Computed values

Crystal	Space group	System	Theory	Remark	Result
AlN	F4̄3m	Ti_Al at the (111) intrinsic stacking fault, charge +1, relative to its site in the bulk on the polar fault's lower-energy side	r2SCAN (VASP)	not checked against measurements; uncertain by about 0.02 eV from the potential step across the fault	E_seg (hexagonal stacking, 0.3 Å from the fault midplane toward the cation face) 0.233 eV; relative energy of the site in a hexagonally stacked layer 2.2 Å from the fault centre towards the anion-terminated face 0.462 eV; segregation energy in a cubic-stacked layer 2.8 Å from the fault centre towards the cation face 0.015 eV; relative defect energy ΔE at a cubic (k) site 4.7 Å from the fault mid-plane towards the anion-polar face 0.506 eV; relative defect energy ΔE at a cubic (k) site 12.3 Å from the fault mid-plane towards the anion-polar face 0.516 eV
BAs	F-43m	Ga on B's site at the coherent twin boundary on (111), a rotation twin, charge 0, relative to its site in the bulk	HSE06 on r2SCAN geometries (VASP)	not checked against measurements	relative energy of the site in a hexagonally stacked layer 1.1 Å from the fault centre towards the anion-terminated face -0.091 eV; segregation energy in a cubic-stacked layer 1.7 Å from the fault centre towards the cation face -0.051 eV
GaP	F-43m	interstitial Na at the coherent twin boundary on (111), a rotation twin, charge +1, relative to its lowest site in the bulk on the polar fault's lower-energy side	r2SCAN (VASP)	not checked against measurements; uncertain by about 0.005 eV from the potential step across the fault	site energy at 0.1 Å from the fault center toward the anion face, next to 3 P and 3 Ga -0.537 eV; relative defect energy ΔE at a site with 4 gallium and 6 phosphorus neighbours, 2.8 Å from the fault mid-plane on the cation-face side -0.012 eV; relative energy of the site coordinated by 4 P, 2.8 Å from the fault centre towards the anion-terminated face 0.138 eV; site energy at 3.5 Å from the fault center toward the anion face, next to 4 Ga and 6 P -0.012 eV; relative defect energy ΔE at a site neighbouring 4 P, 3.6 Å from the fault mid-plane on the cation-face side 0.147 eV; relative defect energy ΔE at a site with 4 gallium and 6 phosphorus neighbours, 9.1 Å from the fault mid-plane on the cation-face side 0.004 eV
C	Fd-3m	B on C's site at the intrinsic stacking fault on (111), charge 0, with its carrier, as in a heavily doped crystal, relative to its site in the bulk	PBEsol on rescaled r2SCAN geometries (VASP)	not checked against measurements	E_seg (hexagonal stacking, 0.3 Å from the fault midplane) -0.197 eV; E_seg (hexagonal stacking, 1.8 Å from the fault midplane) -0.140 eV
BP	F4̄3m	substitutional Be solute on the B site at a coherent (111) twin boundary, a rotation twin, charge -1, relative to its site in the bulk on the polar fault's lower-energy side	r2SCAN (VASP)	not checked against measurements; uncertain by about 0.005 eV from the potential step across the fault	relative energy of the site in a hexagonally stacked layer 1.0 Å from the fault centre towards the anion-terminated face -0.026 eV; segregation energy in a cubic-stacked layer 1.6 Å from the fault centre towards the cation face -0.050 eV; relative defect energy ΔE at a cubic (k) site 3.6 Å from the fault mid-plane towards the anion-polar face 0.052 eV; segregation energy in a cubic-stacked layer 4.3 Å from the fault centre towards the cation face 0.005 eV; segregation energy in a cubic-stacked layer 6.9 Å from the fault centre towards the cation face 0.001 eV
InP	F4̄3m	Mn_In at the (111) intrinsic stacking fault, charge -1, relative to its site in the bulk on the polar fault's lower-energy side	HSE06 on r2SCAN geometries (VASP)	not checked against measurements; uncertain by about 0.005 eV from the potential step across the fault	E_seg (hexagonal stacking, 0.4 Å from the fault midplane toward the cation face) 0.015 eV; relative energy of the site in a hexagonally stacked layer 3.0 Å from the fault centre towards the anion-terminated face -0.003 eV
Al	Fm-3m	solute Si on the (111) surface, unreconstructed, with the B step (close-packed, with a triangular microfacet), on the vicinal (332) surface with terraces 13.1 Å wide, one Si per 8.5 Å of step, relative to Si in place of a top-layer Al atom in the terrace's middle	r2SCAN+rVV10 on rescaled PBEsol geometries	not checked against measurements; sensitive to the k-mesh	E_site (solute replacing Al at the step edge) -0.09 eV; site energy for substitution of a top-layer Al atom at the foot of the step 0.12 eV; site energy E_site as an adatom attached to the step edge (bulk reference for the extra host Al atom) -0.34 eV; site energy as a terrace adatom (extra Al atom referenced to the bulk) 0.35 eV
Cu	Fm3̄m	Zn solute atom at the (111) surface, unreconstructed, with the A step (close-packed, with a square microfacet), on the vicinal (557) surface with terraces 12.4 Å wide, one Zn per 7.6 Å of step, relative to Zn in place of a top-layer Cu atom in the terrace's middle	DFT-PBEsol	not checked against measurements	E_site (solute replacing Cu at the step edge) -0.06 eV; site energy for substitution of a top-layer Cu atom at the foot of the step 0.10 eV; site energy E_site as an adatom attached to the step edge (bulk reference for the extra host Cu atom) 0.13 eV; site energy as a terrace adatom (extra Cu atom referenced to the bulk) 0.71 eV